Calculated properties

compound	case	theory	remark	minimum energy thermochemically required for the reaction at 0 K [eV]
gas-phase dissociative ionization e⁻ + Hf(MeCp)(NMe2) → Hf(NMe2)⁺ + MeCp + 2 e⁻	-	ωB97M-V//ωB97X-D3(BJ)	not checked against measurements; a ground state's spin is unsure; spin-contaminated	10.03
electron-attachment-induced NH2 loss from gas-phase YH2(NH2) giving YH2⁻	-	r2SCAN-D4//ωB97X-D3(BJ)	not checked against measurements	3.30
gas-phase dissociative electron attachment e⁻ + BCl3(OMe2) → BCl2(OMe2)⁻ (as loosely held pieces) + Cl	-	CCSD(T)//ωB97X-D3(BJ)	not checked against measurements	2.70
gas-phase ion-pair formation e⁻ + AlEt2 → AlEt⁺ + C2H5⁻ + e⁻	-	CCSD(T)//ωB97X-D3(BJ)	not checked against measurements	9.42
the gas-phase dissociative ionization e⁻ + ZrH(NHMe)3 → ZrH(NHMe)2 + NHMe⁺ (rearranged) + 2 e⁻	-	r2SCAN-D4//ωB97X-D3(BJ)	not checked against measurements	10.06
dissociative (e,2e) reaction of gas-phase MoFCl4 leading to neutral MoFCl3 and the Cl⁺ ion	-	CCSD(T)//ωB97X-D3(BJ)	not checked against measurements; some of this molecule's thresholds have a large triples correction	14.98
gas-phase dissociative electron attachment e⁻ + In(CH2SiMe3)Cl2 → InCl2 + CH2SiMe3⁻	-	PBE0-D3(BJ)//ωB97X-D3(BJ)	not checked against measurements	1.94
gas-phase dissociative electron attachment e⁻ + Si(NMe2)3(OiPr) → Si(NMe2)3 + OiPr⁻	-	PBE0-D3(BJ)//ωB97X-D3(BJ)	not checked against measurements	3.35
F atom elimination from gaseous CF3OCF=CF2 upon electron capture to leave the CF3OCCF2⁻ anion	parent molecule: perfluoro(methyl vinyl ether)	r2SCAN-D4//ωB97X-D3(BJ)	not checked against measurements	2.59
Cl⁻ formation from gaseous ZrClBr2 by electron-induced ion-pair dissociation, leaving ZrBr2⁺	-	CCSD(T)//ωB97X-D3(BJ)	not checked against measurements	8.90
dissociative ionization of gaseous TaCl by electron impact to give Ta + Cl⁺ + 2 e⁻	-	B2GP-PLYP-D3(BJ)//ωB97X-D3(BJ)	not checked against measurements; a ground state's spin is unsure; spin-contaminated; an atom's spin-orbit lowering may be too small	17.14
gas-phase dissociative electron attachment e⁻ + SiCl3(dmp) → SiCl3 + dmp⁻	dmp: 3-dimethylaminopropyl	PBE0-D3(BJ)//ωB97X-D3(BJ)	not checked against measurements	3.89
dissociative electron capture by TiO(OH) in the gas phase giving TiO + OH⁻	-	r2SCAN-D4//ωB97X-D3(BJ)	not checked against measurements	2.92
dissociative (e,2e) reaction of gas-phase GeHBr2 leading to neutral GeBr2 and the H⁺ ion	-	CCSD(T)//ωB97X-D3(BJ)	not checked against measurements	14.96
gas-phase dissociative electron attachment e⁻ + WCl5(OiPr) → WCl4(OiPr) + Cl⁻	-	PBE0-D3(BJ)//ωB97X-D3(BJ)	not checked against measurements	-1.16
the gas-phase dissociative electron attachment e⁻ + GaMe(NH2)2 → GaMe(NH2) + NH2⁻	-	CCSD(T)//ωB97X-D3(BJ)	not checked against measurements	3.22
the gas-phase dissociative electron attachment e⁻ + RhH2Cl → RhHCl⁻ + H	-	B2GP-PLYP-D3(BJ)//ωB97X-D3(BJ)	not checked against measurements; a species has a lower, rearranged form	0.53
the gas-phase dissociative ionization e⁻ + ZnHMe → ZnMe + H⁺ + 2 e⁻	-	r2SCAN-D4//ωB97X-D3(BJ)	not checked against measurements	16.91
dissociative electron ionisation of an isolated CH3OO molecule into O2⁺, neutral CH3 and 2 outgoing electrons	parent molecule: methylperoxyl radical	ωB97M-V//ωB97X-D3(BJ)	not checked against measurements	13.59
dissociative attachment process e + WCl5 → Cl + WCl4⁻ in the gas phase	-	ωB97M-V//ωB97X-D3(BJ)	not checked against measurements	0.35
gas-phase dissociative electron attachment e⁻ + ZrCl(OEt) → ZrCl⁻ + OEt	-	CCSD(T)//ωB97X-D3(BJ)	not checked against measurements; a ground state's spin is unsure; a structure keeps a stray imaginary mode	4.16
H⁻ formation from gaseous InH2(NH3) by electron-induced ion-pair dissociation, leaving InH(NH3)⁺	-	PBE0-D3(BJ)//ωB97X-D3(BJ)	not checked against measurements	7.88
dissociative attachment process e + CuHF → F + CuH⁻ in the gas phase	-	B2GP-PLYP-D3(BJ)//ωB97X-D3(BJ)	not checked against measurements	2.47
gas-phase dissociative ionization e⁻ + SiH3(NMe2) → SiH2(NMe2)⁺ + H + 2 e⁻	-	r2SCAN-D4//ωB97X-D3(BJ)	not checked against measurements	9.97
gas-phase dissociative electron attachment e⁻ + Mo(NtBu)H → Mo(NtBu)⁻ + H	-	PBE0-D3(BJ)//ωB97X-D3(BJ)	not checked against measurements	2.32
the gas-phase ion-pair formation e⁻ + LaCl2(NCO) → LaCl2⁺ + NCO⁻ + e⁻	-	CCSD(T)//ωB97X-D3(BJ)	not checked against measurements	7.62
dissociative electron ionisation of an isolated ZrH2F molecule into ZrHF⁺, atomic hydrogen and 2 outgoing electrons	-	CCSD(T)//ωB97X-D3(BJ)	not checked against measurements	10.24
gas-phase dissociative electron attachment e⁻ + SiMe3F → SiMe2F⁻ + CH3	-	r2SCAN-D4//ωB97X-D3(BJ)	not checked against measurements	2.79
the gas-phase ion-pair formation e⁻ + Ge(NH2)3 → Ge(NH2)2⁺ + NH2⁻ + e⁻	-	B2GP-PLYP-D3(BJ)//ωB97X-D3(BJ)	not checked against measurements	9.44
electron-attachment-induced NH2 loss from gas-phase V(NH2)3 giving V(NH2)2⁻	-	ωB97M-V//ωB97X-D3(BJ)	not checked against measurements; a ground state's spin is unsure	3.17
dissociative electron ionisation of an isolated AlH3(PH3) molecule into AlH2(PH3)⁺, atomic hydrogen and 2 outgoing electrons	-	PBE0-D3(BJ)//ωB97X-D3(BJ)	not checked against measurements	9.38
gas-phase ion-pair formation e⁻ + Co(MeCp)H → CoH⁺ + MeCp⁻ + e⁻	-	B2GP-PLYP-D3(BJ)//ωB97X-D3(BJ)	not checked against measurements	9.51